First-principles data

We ran r2SCAN+rVV10 on In$_{3}$Se (R$\bar{3}$m) and found that its formation energy is -0.28 eV/atom. We ran r2SCAN on a (001)-oriented surface of ordered ZrCoGa$_{1.5}$Al$_{3.5}$ (I4mm) (no spin) and found that its surface energy is 1.44 J/m2.